| Compound | System | Method | Remark | Result |
|---|---|---|---|---|
| a-SiO2 with an OH site density of 4.1 sites/nm² | reaction [C5H13O2Si]* + Mo(CO)6 → [C5H13O2Si]Mo(CO)5* + CO at a full inhibitor layer of trimethoxy(propyl)silane (bound by Si(nPr)(OMe)3 + H* → SiC5H13O2* + CH4O; 2.8 per nm²), less one molecule per cell,, 1.45 nm² surface unit cell | optB88-vdW//r2SCAN+rVV10 | not checked against measurements; one patch of a glass that a learned potential made; the slab has a lower form | transition-state energy referenced to the reactants at infinite separation 0.68 eV; energy barrier with respect to the adsorbed state 1.61 eV; reaction energy from the separated reactants to the adsorbed products 0.22 eV; reaction energy to the fully separated products, referenced to the separated reactants 0.45 eV |
| amorphous Si3N4 with 4.3 NH2 and 4.3 NH per nm² | reaction N-H* + HfCp2Cl2 → N-Hf(C5H5)2Cl* + HCl (HfCp2Cl2 = dichlorobis(cyclopentadienyl)hafnium) at a full inhibitor layer of acetic acid (bound by AcOH + NH2* → C2H3O2* + NH3; 4.3 per nm²), 1.16 nm² cell | rev-vdW-DF2//r2SCAN+rVV10 | not checked against measurements; a higher saddle may lie on the way; a spectator ligand has slipped on or left its metal; its edge-sharing tetrahedra may be unusually reactive; one patch of a glass that a learned potential made; the slab has a lower form | transition-state energy referenced to the reactants at infinite separation 2.93 eV; energy barrier with respect to the adsorbed state 3.71 eV; shift of the transition-state energy by the inhibitor, inhibited less uninhibited surface, each at its best site 2.87 eV |
| pristine Cu(111) | reaction Ru(EtCp)2 → C14H17Ru* + H* (by C-H scission; Ru(EtCp)2 = bis(ethylcyclopentadienyl)ruthenium) at a full inhibitor layer of benzotriazole (bound by benzotriazole → C6H4N3* + ½ H2; 4.7 per nm²), less one molecule per cell,, 1.48 nm² surface unit cell | r2SCAN+rVV10 | not checked against measurements; the inhibitors move aside, over an unknown barrier | transition-state energy referenced to the reactants at infinite separation 2.02 eV; energy barrier with respect to the adsorbed state 2.70 eV; shift of the transition-state energy by the inhibitor, inhibited less uninhibited surface, each at its best site 2.06 eV; reaction energy from the separated reactants to the adsorbed products 1.46 eV |
| a-HfO2 with an OH site density of 6.7 sites/nm² | reaction O-H* + HfCl4 → O-HfCl3* + HCl at a full inhibitor layer of trimethoxy(propyl)silane (bound by Si(nPr)(OMe)3 + H* → SiC5H13O2* + CH4O; 2.5 per nm²), 1.19 nm² surface unit cell | HSE06-D3(BJ)//r2SCAN+rVV10 | not checked against measurements; from a constrained structure, not a true saddle; one patch of a glass that a learned potential made; the true top may be higher | transition-state energy referenced to the reactants at infinite separation 0.50 eV; energy barrier with respect to the adsorbed state 1.60 eV; shift of the transition-state energy by the inhibitor, inhibited less uninhibited surface, each at its best site 2.26 eV |
| clean TiN(100) | reaction Ru(EtCp)(dmpd) → Ru(dmpd)* + EtCp* (Ru(EtCp)(dmpd) = (2,4-dimethylpentadienyl)(ethylcyclopentadienyl)ruthenium) at a full inhibitor layer of butanal (bound by butanal → C4H7O* + ½ H2; 5.6 per nm²), 1.78 nm² surface unit cell | optB88-vdW//r2SCAN+rVV10 | not checked against measurements; a surface atom is drawn up, over an unknown barrier; from a constrained structure, not a true saddle | transition-state energy referenced to the reactants at infinite separation 6.05 eV; energy barrier with respect to the adsorbed state 6.90 eV; shift of the transition-state energy by the inhibitor, inhibited less uninhibited surface, each at its best site 5.86 eV |
| bare Ru(0001) | reaction Ru(tmm)(CO)3 → C7H5O3Ru* + H* (by C-H scission; Ru(tmm)(CO)3 = tricarbonyl(trimethylenemethane)ruthenium) at a full inhibitor layer of (dimethylamino)trimethylsilane (bound by SiMe3(NMe2) → SiC5H14N* + ½ H2; 1.9 per nm²), 1.57 nm² cell | rev-vdW-DF2//r2SCAN+rVV10 | not checked against measurements; the inhibitors move aside, over an unknown barrier; the top may be a constrained point on the way into the layer | transition-state energy referenced to the reactants at infinite separation 1.13 eV; shift of the transition-state energy by the inhibitor, inhibited less uninhibited surface, each at its best site 4.16 eV |
| hydroxylated monoclinic ZrO2(-111), with 4.5 bridging OH per nm² | reaction O-[C6H11]* + Ru(EtCp)2 → O-Ru(EtCp)* + [C6H11]EtCp* (Ru(EtCp)2 = bis(ethylcyclopentadienyl)ruthenium) at a full inhibitor layer of 3-hexyne (bound by hexyne + H* → C6H11*; 3.0 per nm²), 1.33 nm² cell | rev-vdW-DF2//r2SCAN+rVV10 | not checked against measurements; from a constrained structure, not a true saddle | transition-state energy referenced to the reactants at infinite separation 7.44 eV; energy barrier with respect to the adsorbed state 8.08 eV |
| bare W(110) | reaction Hf(NMe2)4 → Hf(NMe2)3* + NMe2* (Hf(NMe2)4 = tetrakis(dimethylamido)hafnium) at a full inhibitor layer of methanethiol (bound by MeSH → CH3S* + ½ H2; 8.1 per nm²), less one molecule per cell,, 1.48 nm² cell | optB88-vdW//r2SCAN+rVV10 | not checked against measurements; a higher saddle may lie on the way; an unconfirmed saddle; the inhibitors move aside, over an unknown barrier; the reference layer relaxed to a lower form | transition-state energy referenced to the reactants at infinite separation 2.80 eV; energy barrier with respect to the adsorbed state 3.77 eV; shift of the transition-state energy by the inhibitor, inhibited less uninhibited surface, each at its best site 5.76 eV |
| a-Al2O3 with an OH site density of 7.2 sites/nm² | reaction O-[C4H12NSi]* + MoCl5 → O-MoCl4* + [C4H12NSi]Cl at a full inhibitor layer of bis(dimethylamino)dimethylsilane (bound by SiMe2(NMe2)2 + H* → SiC4H12N* + C2H7N; 1.8 per nm²), 1.11 nm² surface unit cell | HSE06-D3(BJ)//r2SCAN+rVV10 | not checked against measurements; an unconfirmed saddle; one patch of a glass that a learned potential made; other bonds change too; the slab has a lower form | transition-state energy referenced to the reactants at infinite separation 0.21 eV; energy barrier with respect to the adsorbed state 0.87 eV |
| H-terminated Si(100)-(2×1), one H per surface dimer atom | reaction Mo(C6H6)2 → Mo(C6H6)* + C6H6, 1.18 nm² surface unit cell | optB88-vdW//r2SCAN+rVV10 | r2SCAN+rVV10 missed its lab check on barriers; a lower path may exist; a structure isn't fully relaxed; other bonds change too; the saddle covers only part of the step | transition-state energy referenced to the reactants at infinite separation 0.83 eV |
| pristine Mo(110) | reaction [C2H5O]* + Mo(CO)6 → [C2H5O]Mo(CO)5* + CO at a full inhibitor layer of ethanol (bound by EtOH → C2H5O* + ½ H2; 5.9 per nm²), 1.54 nm² surface unit cell | r2SCAN+rVV10 | not checked against measurements; the top may be a constrained point on the way into the layer | transition-state energy referenced to the reactants at infinite separation 1.37 eV |